aqueous conversion of [Zn(C3H2O4)(H2O)4] (octahedral, singlet, ligand bound by 2 carboxyl O) to [Zn(C3H2O4)(H2O)3] (trigonal bipyramidal, singlet, ligand bound by 2 carboxyl O), balanced by liquid water; ligand, in any protonation state: malonate by ωB97M-V/SMD//B3LYP-D4 with no outer waters (remark: not checked against measurements) => standard Gibbs free energy change at 25 °C 2.9 kJ/mol
the gas-phase abstraction TiCl4 + CH3 → TiCl3 + CH3Cl by ωB97M-V//ωB97X-D3(BJ) => Eckart tunnelling factor κ at 100 °C for the highest TS 1.4, Eckart tunnelling factor κ at 200 °C for the highest TS 1.2, Eckart tunnelling factor κ at 300 °C for the highest TS 1.1, Eckart tunnelling factor κ at 400 °C for the highest TS 1.1
reaction Ti(CH3CH(CH3)O)(NH2)* → Ti(CH3CH(CH3)OH)(NH)* on N/Ti-terminated TiN(100) by harmonic transition-state theory on optB88-vdW//rev-vdW-DF2 (remark: the same calculation in rev-vdW-DF2 missed its lab check on barriers) => log10 kf(200 °C) in s⁻¹ -12.2, log10 kf(300 °C) in s⁻¹ -7.7, log10 kf(400 °C) in s⁻¹ -4.6, base-10 logarithm of the reverse reaction rate constant in s⁻¹ at 300 °C 8.4
InP, Au interstitial, growth conditions chosen to minimise the dopant's formation energy, Au chemical potential -0.04 eV referenced to the element by r²SCAN+rVV10 with HSE06 band edges + a hydrogenic model with r²SCAN's band mass (remark: a lower state may be missing; not checked against measurements) => energy of formation for net charge 0 with the electron chemical potential at the VBM 2.51 eV